DFT results

Q: What does LAK on r2SCAN geometries give for an O atom (of a hydroxyl; neighbours In at 2.27 Å (which has 6 O), In at 2.33 Å (6 O); H at 0.978 Å; 0.98 Å from the defect) at interstitial H (charge +1; as a hydroxyl; nearest metals In at 2.6 Å, In at 2.8 Å, In at 2.9 Å, In at 3.2 Å and In at 3.3 Å) in In2O3 with an amorphous structure (remark: such values missed their lab check; a learned potential made the glass)?
A: The C_Q (e²qQ/h) of ¹⁷O is -6.12 MHz and the EFG asymmetry parameter η is 0.42.

Q: What does HSE06 on r2SCAN geometries give for an O atom (bonded to 1 Ga and 2 Zn; 3.91 Å from the defect) at interstitial H (charge +1; as a hydroxyl; nearest metals Zn at 2.4 Å, Zn at 2.4 Å, Zn at 2.4 Å, Ga at 2.4 Å and In at 2.7 Å) in reduced-density amorphous InGaZnO4 (ρ = 5.53 g cm⁻³) (remark: such values missed their lab check; a learned potential made the glass)?
A: The C_Q (e²qQ/h) of ¹⁷O is 5.56 MHz.

Task: estimate the HSE06 on r2SCAN geometries result for an O atom (bonded to 1 Ga and 3 Zn; 3.99 Å from the defect) at interstitial H (charge -1; as H on metal; nearest metals Zn at 1.6 Å, Zn at 1.7 Å, Zn at 2.9 Å, Ga at 3.0 Å and Zn at 3.2 Å) in Ga-Zn-O in the amorphous phase (Ga:Zn at. ratio 1:2) (remark: such values missed their lab check; a learned potential made the glass; usually not the lowest form at this charge).
Answer: C_Q (e²qQ/h) of ¹⁷O 3.26 MHz

Q: What does LAK on r2SCAN geometries give for an O atom (bonded to 2 Ga and 1 Zn; 2.91 Å from the defect) at interstitial H (charge -1; as H on metal; nearest metals Zn at 1.7 Å, Zn at 1.7 Å, Zn at 2.4 Å, Zn at 3.1 Å and In at 3.1 Å) in In-Ga-Zn oxide (amorphous, 1:3:2 metal atomic ratio) (remark: such values missed their lab check; a learned potential made the glass; usually not the lowest form at this charge)?
A: The C_Q (e²qQ/h) of ¹⁷O is 4.96 MHz.

Q: What does HSE06 on r2SCAN geometries give for an O atom (bonded to 1 Ga and 3 Zn; 3.38 Å from the defect) at interstitial H (charge +1; as a hydroxyl; nearest metals Zn at 2.2 Å, Zn at 2.4 Å, Zn at 2.4 Å, Ga at 2.6 Å and Zn at 2.8 Å) in amorphous In-Ga-Zn oxide (In:Ga:Zn = 1:3:6) (remark: such values missed their lab check; a learned potential made the glass; includes a lasting rearrangement of the glass)?
A: The C_Q (e²qQ/h) of ¹⁷O is -2.51 MHz.

Q: What does HSE06 on r2SCAN geometries give for an O atom (bonded to 2 In and 2 Zn at 1.98 to 2.18 Å) in In-Ga-Zn oxide (amorphous, 5:1:6 metal atomic ratio) (quenched structure 4, no defects) (remark: such values missed their lab check; a learned potential made the glass)?
A: The C_Q (e²qQ/h) of ¹⁷O is 3.68 MHz.

Q: What does r2SCAN give for an O atom (bonded to 3 In; 3.67 Å from the defect) at an O vacancy (charge 0; the missing O was bonded to 4 In; nearest metals In at 2.1 Å, In at 2.2 Å, In at 2.6 Å, In at 2.7 Å and Zn at 3.3 Å) in In-Zn-O in the amorphous phase (In:Zn at. ratio 5:1) (remark: such values missed their lab check; a learned potential made the glass; the structure isn't a minimum in HSE06)?
A: The C_Q (e²qQ/h) of ¹⁷O is 5.42 MHz and the EFG asymmetry parameter η is 0.63.

Task: estimate the HSE06 on r2SCAN geometries result for an O atom (bonded to 2 In and 1 Ga; 3.57 Å from the defect) at interstitial H (charge -1; as a hydroxyl; nearest metals Ga at 2.5 Å, In at 2.6 Å, Ga at 2.8 Å, In at 3.2 Å and In at 3.3 Å) in In-Ga-O in the amorphous phase (In:Ga at. ratio 1:1) (remark: such values missed their lab check; a learned potential made the glass; metals trap two of the electrons, and in HSE06 such forms are almost never as stable as charge +1).
Answer: C_Q (e²qQ/h) of ¹⁷O 6.10 MHz

Q: What does r2SCAN give for an O atom (bonded to 3 In and 1 Ga; to 2 In and 1 Ga without the defect; 2.70 Å from the defect) at an O vacancy (charge +2; the missing O was bonded to 3 In and 1 Ga; nearest metals In at 2.3 Å, In at 2.3 Å, Ga at 2.5 Å, In at 2.6 Å and In at 3.4 Å) in amorphous In-Ga-Zn oxide (In:Ga:Zn = 5:1:3) (remark: such values missed their lab check; a learned potential made the glass)?
A: The C_Q (e²qQ/h) of ¹⁷O is 3.22 MHz and the EFG asymmetry parameter η is 0.73.

Q: What does r2SCAN give for an O atom (bonded to 2 In, 1 Ga and 1 Zn; 2.71 Å from the defect) at an O vacancy holding one H (charge +1; as H on metal; the missing O was bonded to 1 In, 1 Ga and 1 Zn; nearest metals Ga at 1.7 Å, Zn at 2.1 Å, In at 2.1 Å, In at 3.6 Å and In at 3.8 Å) in In-Ga-Zn oxide (amorphous, 2:1:1 metal atomic ratio) (remark: such values missed their lab check; a learned potential made the glass)?
A: The C_Q (e²qQ/h) of ¹⁷O is -1.66 MHz and the EFG asymmetry parameter η is 0.69.

Q: What does LAK on r2SCAN geometries give for an O atom (bonded to 2 Ga at 1.77 to 1.79 Å) in amorphous Ga-Zn oxide (Ga:Zn = 5:1) (defect-free, quenched sample 2) (remark: such values missed their lab check; a learned potential made the glass)?
A: The C_Q (e²qQ/h) of ¹⁷O is -4.73 MHz.

Q: What does r2SCAN give for an O atom (bonded to 2 Ga and 1 Zn; 2.90 Å from the defect) at an O vacancy (charge 0; the missing O was bonded to 2 Ga and 1 Zn; nearest metals Ga at 1.4 Å, Ga at 1.6 Å, Zn at 1.7 Å, Ga at 3.1 Å and Ga at 3.5 Å) in amorphous In-Ga-Zn oxide (In:Ga:Zn = 1:1:4) (remark: such values missed their lab check; a learned potential made the glass)?
A: The C_Q (e²qQ/h) of ¹⁷O is 4.35 MHz and the EFG asymmetry parameter η is 0.45.

Q: What does HSE06 on r2SCAN geometries give for an O atom (bonded to 2 In and 2 Zn at 2.01 to 2.19 Å) in In-Zn-O in the amorphous phase (In:Zn at. ratio 2:1) (quenched structure 1, no defects) (remark: such values missed their lab check; a learned potential made the glass)?
A: The C_Q (e²qQ/h) of ¹⁷O is 4.36 MHz.

Task: estimate the r2SCAN result for an O atom (neighbours Ga at 1.80 Å (which has 4 O), Ga at 1.83 Å (4 O), In at 2.22 Å (4 O); 3.0 Å from the defect) at an O vacancy (charge 0; the missing O was bonded to 1 In and 3 Ga; nearest metals In at 1.8 Å, Ga at 1.9 Å, Ga at 2.3 Å, Ga at 2.3 Å and Ga at 3.2 Å) in amorphous In-Ga oxide (In:Ga = 1:2) (remark: such values missed their lab check; a learned potential made the glass).
Answer: C_Q (e²qQ/h) of ¹⁷O 4.90 MHz and EFG asymmetry parameter η 0.41

Task: estimate the LAK on r2SCAN geometries result for an O atom (bonded to 2 In and 1 Ga at 1.79 to 2.12 Å) in In-Ga-O in the amorphous phase (In:Ga at. ratio 3:1) (quenched structure 2, no defects) (remark: such values missed their lab check; a learned potential made the glass).
Answer: C_Q (e²qQ/h) of ¹⁷O 4.20 MHz

Task: estimate the LAK on r2SCAN geometries result for an O atom (bonded to 3 In and 1 Zn; 2.86 Å from the defect) at an O vacancy holding two H (charge +2; as one H on metal and a hydroxyl; the missing O was bonded to 3 In and 1 Zn; nearest metals In at 1.9 Å, In at 2.3 Å, Zn at 2.6 Å, In at 2.8 Å and In at 3.4 Å) in In-Ga-Zn oxide (amorphous, 10:1:1 metal atomic ratio) (remark: such values missed their lab check; a learned potential made the glass; the sign means little, as η is near 1).
Answer: C_Q (e²qQ/h) of ¹⁷O -3.81 MHz

Task: estimate the r2SCAN result for an O atom (bonded to 2 In, 1 Ga and 1 Zn; 2.75 Å from the defect) at interstitial H (charge +1; as a hydroxyl; nearest metals Ga at 2.7 Å, In at 2.8 Å, In at 2.8 Å, In at 2.8 Å and Zn at 2.9 Å) in In-Ga-Zn oxide (amorphous, 3:1:2 metal atomic ratio) (remark: such values missed their lab check; a learned potential made the glass; includes a lasting rearrangement of the glass).
Answer: C_Q (e²qQ/h) of ¹⁷O 3.09 MHz and EFG asymmetry parameter η 0.36

Q: What does HSE06 on r2SCAN geometries give for an O atom (bonded to 3 In and 1 Ga at 1.92 to 2.44 Å) in In-Ga-Zn oxide (amorphous, 4:1:1 metal atomic ratio) (quenched structure 2, no defects) (remark: such values missed their lab check; a learned potential made the glass)?
A: The C_Q (e²qQ/h) of ¹⁷O is -2.01 MHz.

Task: estimate the LAK on r2SCAN geometries result for an O atom (bonded to 3 In and 1 Ga; 2.60 Å from the defect) at an O vacancy (charge 0; the missing O was bonded to 2 In and 1 Zn; nearest metals In at 2.0 Å, Zn at 2.1 Å, In at 2.6 Å, In at 2.7 Å and Ga at 3.4 Å) in In-Ga-Zn oxide (amorphous, 3:1:1 metal atomic ratio) (remark: such values missed their lab check; a learned potential made the glass; it may ionize in a larger cell).
Answer: C_Q (e²qQ/h) of ¹⁷O 2.70 MHz

Task: estimate the LAK on r2SCAN geometries result for an O atom (bonded to 1 Ga and 2 Zn; 3.24 Å from the defect) at an O vacancy holding two H (charge 0; as two H on metals; the missing O was bonded to 1 Ga and 3 Zn; nearest metals Zn at 1.7 Å, Zn at 1.9 Å, Zn at 1.9 Å, Ga at 2.4 Å and In at 3.5 Å) in In-Ga-Zn oxide (amorphous, 1:2:1 metal atomic ratio) (remark: such values missed their lab check; a learned potential made the glass; includes a lasting rearrangement of the glass).
Answer: C_Q (e²qQ/h) of ¹⁷O 2.88 MHz

Q: What does r2SCAN give for an O atom (of a hydroxyl; neighbours Zn at 1.95 Å (which has 4 O), Zn at 1.98 Å (4 O), In at 2.28 Å (4 O); H at 1.030 Å; 1.03 Å from the defect) at interstitial H (charge -1; as a hydroxyl; nearest metals Zn at 2.3 Å, Zn at 2.3 Å, Zn at 2.4 Å, Zn at 2.5 Å and Zn at 2.7 Å) in amorphous In-Zn oxide (In:Zn = 1:3) (remark: such values missed their lab check; a learned potential made the glass; it may ionize in a larger cell; metals trap two of the electrons, and in HSE06 such forms are almost never as stable as charge +1; includes a lasting rearrangement of the glass)?
A: The C_Q (e²qQ/h) of ¹⁷O is -3.21 MHz and the EFG asymmetry parameter η is 0.07.

Q: What does r2SCAN with semicore states give for an O atom (bonded to 3 Ga at 1.87 to 1.96 Å) in Ga2O3 with an amorphous structure (quenched structure 3, no defects) (remark: such values missed their lab check; a learned potential made the glass)?
A: The C_Q (e²qQ/h) of ¹⁷O is 4.46 MHz.

Task: estimate the LAK on r2SCAN geometries result for an O atom (of a hydroxyl; neighbours Zn at 1.95 Å (which has 4 O), In at 2.23 Å (5 O); H at 0.996 Å; 1.0 Å from the defect) at interstitial H (charge -1; as a hydroxyl; nearest metals Zn at 2.4 Å, Zn at 2.5 Å, In at 2.6 Å, Zn at 2.7 Å and In at 2.9 Å) in amorphous In-Zn oxide (In:Zn = 1:5) (remark: such values missed their lab check; a learned potential made the glass; it may ionize in a larger cell; metals trap two of the electrons, and in HSE06 such forms are almost never as stable as charge +1).
Answer: C_Q (e²qQ/h) of ¹⁷O 5.79 MHz and EFG asymmetry parameter η 0.43

Task: estimate the r2SCAN result for an O atom (bonded to 2 In and 2 Zn; to 1 In and 2 Zn without the defect; 3.90 Å from the defect) at an O vacancy holding two H (charge 0; as two H on metals; the missing O was bonded to 4 In; nearest metals In at 2.1 Å, In at 2.1 Å, In at 2.3 Å, In at 2.5 Å and In at 3.5 Å) in In-Zn-O in the amorphous phase (In:Zn at. ratio 1:1) (remark: such values missed their lab check; a learned potential made the glass; includes a lasting rearrangement of the glass).
Answer: C_Q (e²qQ/h) of ¹⁷O 2.62 MHz and EFG asymmetry parameter η 0.27